When the gas-phase reaction Hf(NMe2)4 → HfH(NMe2)3 + MeN=CH2 is calculated with transition-state theory on r2SCAN-D4//PBE0-D3(BJ) (remark: not checked against measurements; the saddle lies below the separated products), the common logarithm of the unimolecular rate coefficient in the high-pressure limit (s⁻¹), 200 °C is -6.6, the common logarithm of the unimolecular rate coefficient in the high-pressure limit (s⁻¹), 300 °C is -3.2 and the common logarithm of the unimolecular rate coefficient in the high-pressure limit (s⁻¹), 400 °C is -0.8.
We ran ωB97M-V/SMD//B3LYP-D4 with no outer waters on [IrCl4(H2O)2] in water (octahedral, spin multiplicity 2) and found that its net atomic charge of iridium from intrinsic atomic orbitals is 1.29 e, its mean IAO partial charge on the Cl ligands is -0.43 e, its average intrinsic atomic orbital (IAO) charge per coordinated water molecule is 0.22 e, its maximum hydrogen IAO charge is 0.452 e and its net spin population (α − β) on Ir is 0.74.
We ran PBEsol on 2-atom Mo cluster on the unpassivated (001) surface of β-Mo2N-type tetragonal W2N (lowest-energy structure found, unreacted with the surface) (remark: the same calculation in r2SCAN+rVV10 missed its lab check; rests on an intact structure that is metastable against reacting with the surface; the surface is metastable, as it has a lower form) and found that its binding energy per atom relative to isolated adatoms (positive = bound) is 0.20 eV, its detachment energy of one atom to an isolated adatom is 0.40 eV, its formation energy per metal atom (reference: bulk metal) is 1.67 eV and its energy released per atom on forming the adsorbed cluster from free gas-phase atoms (positive if exothermic) is 5.45 eV.
We ran LAK + defect scattering theory on a substitutional zinc atom in wolfram in Im-3m (remark: spin-orbit coupling would change it) and found that its residual resistivity increase per at.% of defects, dilute limit is 14.6 μΩ cm per at.%.
When a free-standing (210) film of 16 cation layers cut from rock salt (Fm-3m) MgO (2×1 cell, with 4 H2O taken up on each face per 39 Å² cell) is calculated with r2SCAN+rVV10 (remark: this method missed its lab check), the E_surf (mean of both faces, relative to the crystal and free H2O at 0 K) is -0.6 J m-2 and the binding energy per adsorbed H2O relative to the pristine film (negative for favorable binding) is -1.637 eV.
We ran r2SCAN on r2SCAN+rVV10 geometries on Si in place of Hf at the 180° domain wall on (010) in polar orthorhombic (Pca21) Hf0.5Zr0.5O2 (with the tetragonal pattern kept and the polar layers in register, cations ordered in planes that alternate along c, at +1% biaxial strain across the polar axis, charge 0, defect at (0, 0, 0) of the non-polar parent's cell, one defect per 53 Å² of wall, wall moving with oxygen staying in its cation tetrahedron) (remark: not checked against measurements; the defect partly reverses its neighbours; the wall slides freely from some places) and found that its overall energy barrier for the domain wall to pass the defect, easier direction is 0.941 eV and its highest overall energy barrier for domain-wall motion past the defect in the harder direction is 0.941 eV.
We ran transition-state theory on HSE06-D3(BJ)//r2SCAN+rVV10 on the reaction O-H* + Mo(NMe2)4 → O-Mo(NMe2)3* + HNMe2 (Mo(NMe2)4 = tetrakis(dimethylamido)molybdenum) at a full inhibitor layer of (dimethylamino)trimethylsilane (bound by SiMe3(NMe2) + H* → SiC3H9* + C2H7N; 2.7 per nm²) on amorphous Al2O3 with 7.2 OH per nm² (1.11 nm² cell, gas at 10 Pa) (remark: not checked against measurements; one patch of a glass that a learned potential made; the slab has a lower form; with estimated vibrations) and found that its common logarithm of the net per-site reaction rate in s⁻¹ at 150 °C, competition from other reactions ignored is -27.6, its common logarithm of the net per-site reaction rate in s⁻¹ at 250 °C, competition from other reactions ignored is -23.4 and its common logarithm of the net per-site reaction rate in s⁻¹ at 350 °C, competition from other reactions ignored is -20.4.
We ran harmonic transition-state theory on optB88-vdW//rev-vdW-DF2 on the reaction Al(acac)Cl2* → Al(acac)Cl* + Cl* on Al-terminated θ-CuAl2(001) (acac: acetylacetonate) (remark: the same calculation in rev-vdW-DF2 missed its lab check on barriers; an adsorbate has partly split) and found that its decadic logarithm of the forward rate coefficient in s⁻¹ at 200 °C is 9.4, its decadic logarithm of the forward rate coefficient in s⁻¹ at 300 °C is 10.0 and its decadic logarithm of the forward rate coefficient in s⁻¹ at 400 °C is 10.4.
We ran optB88-vdW//rev-vdW-DF2 on SiCl3N(C(CH3)(NCH(CH3)2))(CH(CH3)2)* on Co/Si-terminated CoSi(100) (remark: the same calculation in rev-vdW-DF2 missed its lab check on binding energies; a lower, chelated state may have been missed) and found that its free energy of adsorption with harmonic vibrational contributions at 200 °C and 10 Pa is 0.36 eV, its free energy of adsorption with harmonic vibrational contributions at 300 °C and 10 Pa is 0.66 eV and its free energy of adsorption with harmonic vibrational contributions at 400 °C and 10 Pa is 0.95 eV.
We ran RPBE-D3//r2SCAN+rVV10 on pyridine adsorbed on hydroxylated wurtzite ZnO(0001), with 5.6 bridging OH per nm² (molecular adsorption, coverage 0.92 nm⁻²) (remark: not checked against measurements; the slab has an unscreened polarization field; a bond of the surface opens) and found that its electronic adsorption energy ΔE_ads, exothermic negative is -0.98 eV.
When the reaction Zr(CH3)* + F* + Al(CH3)3(g) → Zr(CH3)2* + AlF(CH3)2(g) at a top Zr atom (originally bonded to 6 F) on amorphous ZrF4 model (periodic surface cell, 1.39 nm² in area) is calculated with rev-vdW-DF2//r2SCAN+rVV10 (remark: not checked against measurements; one site of one small amorphous model), the ΔE_rxn for the ligand-uptake step is 0.26 eV.
We ran HISS + transition-state theory with a kT/h prefactor on a •C≡Si_3 centre near the polar-face 4H-SiC/SiO2 interface (0.8 Å into the 4H-SiC from interface 2, the C face, (000-1), of 4H-SiC against SiO2, total charge 0, reaction: C-H → bare C + H on a nearby anion) (remark: one path at one site in one model; the same calculation in HSE06 missed its lab check) and found that its base-10 logarithm of the zero-point-corrected forward rate in s⁻¹ at 125 °C is -23.4, its base-10 logarithm of the zero-point-corrected forward rate in s⁻¹ at 400 °C is -8.3, its log10(k_rev/s⁻¹) with zero-point energy correction at 125 °C is 7.3 and its log10(k_rev/s⁻¹) with zero-point energy correction at 400 °C is 9.8.
When the reaction [CH3O]* + HfCl4 → Cl* + [CH3O]HfCl3 at a full inhibitor layer of trimethoxy(propyl)silane (bound by Si(nPr)(OMe)3 → SiC5H13O2* + CH3O*; 1.7 per nm²) on TiN(100) (clean surface) (1.78 nm² of surface per supercell) is calculated with rev-vdW-DF2//r2SCAN+rVV10 (remark: not checked against measurements; in the adsorbed product the ligand only bridges to the surface), the reaction energy from the separated reactants to the adsorbed products is -1.47 eV.
When rock salt Al0.67Sc0.33N with Hf on 6.25% of the cation sites and compensating vacancies on 2.08% of the cation sites (stress-free, one quasi-random Al28Sc16Hf3N48 cell) is calculated with PBEsol (remark: the same calculation in r2SCAN+rVV10 missed its lab check), the energy referenced to the wurtzite polymorph is -13.1 meV per formula unit.
We ran PBE0-D3(BJ)//ωB97X-D3(BJ) on the gas-phase dissociative ionization e⁻ + BFI → BF⁺ + I + 2 e⁻ (remark: not checked against measurements) and found that its thermochemical threshold Eth(0 K) is 12.46 eV.
When an O atom (bonded to 4 In; 3.69 Å from the defect) at an O vacancy (charge 0; the missing O was bonded to 4 In; nearest metals In at 1.9 Å, In at 2.2 Å, In at 2.6 Å, In at 2.7 Å and Zn at 3.2 Å) in a-In–Ga–Zn–O with cation ratio In:Ga:Zn = 2:1:1 is calculated with r2SCAN (remark: not checked against measurements; a learned potential made the glass; with the core hole its sign may differ), the initial-state chemical shift of the O 1s binding energy from its mean in the defect-free film is -0.01 eV and the O 1s BE shift (initial state only, same atom, defective minus pristine) is -0.15 eV.